We ran BLYP on the (11-20) surface of rhombohedral Pb<sub>4</sub>SnSe<sub>5</sub> (lead tin selenide) (R-3m) (8.6 Å film) (remark: doubtful: it includes the strain energy of another functional's geometry) and found that its γ<sub>surf</sub> is 0.1 J/m^2. We ran vdW-DF-cx on a Zr<sub>Y</sub> center in monoclinic Y<sub>2</sub>Sc<sub>3</sub>N<sub>5</sub> (yttrium scandium nitride) (C2/m) (25% Zr) and found that its calculated E<sub>LUMO</sub> − E<sub>HOMO</sub> is 0.000 eV.